Computed values

CaLa₄Sn₁₅ (P4/mmm, tetragonal) was studied in r2SCAN, where its average QTAIM charge of Ca equals 1.33 e, its average QTAIM charge of La equals 1.34 e and its average QTAIM charge of Sn equals -0.45 e.
Within r2SCAN, Mg₂CuAg₅ (Pbam, orthorhombic) is found to have an imaginary part of the interband dielectric function at 3 eV of 7.6 and an imaginary part of the interband dielectric function at 5 eV of 3.5.
Ta3W2Pd (P4/mmm) was studied in r2SCAN, where its C11 equals 359 GPa, its C12 equals 206 GPa, its C13 equals 169 GPa, its C33 equals 341 GPa, its C44 equals 50.2 GPa and its C66 equals 53.5 GPa.
MoNi₃Zn₂ (P4/mmm, tetragonal) was studied in r2SCAN, where its zz component of the Mo electric-field-gradient tensor in its principal axis system equals -0.54 ×10²¹ V/m², its EFG asymmetry parameter η at the Mo site equals 0.00, its modulus of the molybdenum nuclear quadrupole coupling e²Qq/h equals 0.286 MHz, its highest zero-field quadrupole resonance frequency of the Mo nuclei equals 0.086 MHz, its zz component of the Zn electric-field-gradient tensor in its principal axis system equals -1.12 ×10²¹ V/m² and its EFG asymmetry parameter η at the Zn site equals 0.00.
CaPd₄Al₈ (I4/mmm, tetragonal) was studied in r2SCAN, where its ρ × λ (worst axis) equals 22.0 ×10⁻¹⁶ Ω m².
Cr₃GeN (P4̄2₁m, tetragonal) was studied in r2SCAN, where its zz component of the Ge electric-field-gradient tensor in its principal axis system equals 6.17 ×10²¹ V/m², its EFG asymmetry parameter η at the Ge site equals 0.37, its modulus of the germanium nuclear quadrupole coupling e²Qq/h equals 29.2 MHz, its highest zero-field quadrupole resonance frequency of the Ge nuclei equals 4.82 MHz and its zz component of the N electric-field-gradient tensor in its principal axis system equals -0.02 ×10²¹ V/m².
Hf4BiSbAs2 (P-6m2) was studied in r2SCAN, where its unscreened Drude plasma energy equals 2.42 eV, its lowest unscreened intraband plasma energy over electric-field directions equals 2.01 eV, its lowest volume plasmon energy Ep equals 18.62 eV, its solar absorptance of an opaque sample equals 48 %, its daylight transmittance of a 10 nm film equals 28 % and its energy width ΔE of the hyperbolic window equals 0.00 eV.
VMoAu (C2/m, monoclinic) was studied in r2SCAN, where its C11 equals 282 GPa, its C12 equals 147 GPa, its C13 equals 109 GPa, its C22 equals 277 GPa, its C23 equals 111 GPa and its C33 equals 266 GPa.
C₁₆H₂₀Mo₆N₆NiO₂₂ (P1̄, triclinic) was studied in r²SCAN+rVV10, where its shortest Ni–O bond length equals 1.97 Å.
YScZn₁₀ (Pmmm, orthorhombic) was studied in r2SCAN, where its n(Y 4d) per atom summed over filled states equals 2.9, its occupied Y 4d band center relative to the Fermi level equals -2.20 eV, its n(Sc 3d) per atom summed over filled states equals 2.2, its occupied Sc 3d band center relative to the Fermi level equals -1.64 eV, its n(Zn 3d) per atom summed over filled states equals 10 and its occupied Zn 3d band center relative to the Fermi level equals -7.81 eV.
Within r2SCAN, Ti5Si2Te (I4/mcm) is found to have a density of states at the Fermi energy including spin-orbit interaction of 0.68 per eV per atom.
LaCoGa (Pnma, orthorhombic) was studied in r2SCAN, where its zz component of the La electric-field-gradient tensor in its principal axis system equals -8.94 ×10²¹ V/m², its EFG asymmetry parameter η at the La site equals 0.86, its modulus of the lanthanum nuclear quadrupole coupling e²Qq/h equals 44.5 MHz, its highest zero-field quadrupole resonance frequency of the La nuclei equals 8.78 MHz, its zz component of the Co electric-field-gradient tensor in its principal axis system equals 2.39 ×10²¹ V/m² and its EFG asymmetry parameter η at the Co site equals 0.13.
ordered K₀.₆₂₅Na₀.₃₇₅Cl (R3̄m, rhombohedral) was studied in r²SCAN+rVV10, where its E_f equals -2.21 eV/atom.
C₄H₁₄MoN₂S₄ (P1̄, triclinic) was studied in r²SCAN+rVV10, where its average QTAIM charge of N equals -1.13 e, its average QTAIM charge of H equals 0.22 e, its average QTAIM charge of Mo equals 1.64 e, its average QTAIM charge of C equals 0.16 e and its average QTAIM charge of S equals -0.79 e.
Within r2SCAN, Cu5Au6As (Immm) is found to have a mean imaginary part of the interband dielectric function from 800 to 2500 nm of 60.
Ba7B4S13 (C2/c) was studied in r²SCAN+rVV10 shifted to the HSE06 gap, where its photon energy at which the direct absorption coefficient reaches 1 μm⁻¹ equals 3.57 eV, its calculated offset of the absorption onset above the band gap equals 0.18 eV, its photon energy at which the direct absorption coefficient reaches 10 μm⁻¹ equals 4.12 eV, its α_direct at λ = 589 nm equals 0.00 per μm and its ideal solar cell efficiency for a 0.5 μm thick absorber with direct absorption only equals 1.2 %.
Within r²SCAN+rVV10, In₂SeS₂ (I4₁md, tetragonal) is found to have a band center ε_3p − E_VBM of occupied S states of -2.17 eV.
Ca2NiPdZn (Imm2) was studied in r2SCAN, where its optical reflectivity R at 450 nm equals 50 %, its optical reflectivity R at 550 nm equals 53 %, its optical reflectivity R at 633 nm equals 56 % and its optical reflectivity R at 650 nm equals 57 %.
Y3Ni2IrIn3 (P-62m) was studied in r2SCAN, where its position of the reflectivity dip equals 580 nm and its dip reflectance equals 48 %.
Ti₁₂Sn₃Sb (Pmmm, orthorhombic) was studied in r2SCAN, where its density of electronic states at εF equals 0.79 per eV per atom.
NbV₂Ru (P4/mmm, tetragonal) was studied in r2SCAN, where its unscreened plasma frequency equals 5.88 eV, its root mean square (RMS) electron velocity on the Fermi surface equals 6.39 ×10⁵ m/s, its electrical resistivity times electron MFP equals 9.62 ×10⁻¹⁶ Ω m², its minimum plasma energy ħω_p equals 5.84 eV, its Drude plasma energy (maximum over directions) equals 5.91 eV and its ρλ product along the best axis equals 9.44 ×10⁻¹⁶ Ω m².
Within r2SCAN, Sc₂Pt₃In₅ (Cmc2₁, orthorhombic) is found to have an E_f of -0.74 eV/atom.
Within r²SCAN+rVV10, C₁₂H₁₄Cl₂N₂Pd (P1̄, triclinic) is found to have a n(C 2p) per atom summed over filled states of 2.9, a band center ε_2p − E_VBM of occupied C states of -4.97 eV, a n(Cl 3p) per atom summed over filled states of 5.6 and a band center ε_3p − E_VBM of occupied Cl states of -1.66 eV.
CoPtCu (P4/nmm, tetragonal) was studied in r2SCAN, where its average QTAIM charge of Co equals 0.30 e, its average QTAIM charge of Pt equals -0.49 e and its average QTAIM charge of Cu equals 0.20 e.